{"formula": "CoFe3Mn", "sg": "No. 107", "xc": "vdW-DF-C09", "net magnetic moment [μB/atom]": 2.0}
{"formula": "MgMnO6Te", "sg": "No. 149", "case": "pressure: 8 GPa", "xc": "LDA", "remark": "not the ground state", "net magnetic moment [μB/atom]": 0.3}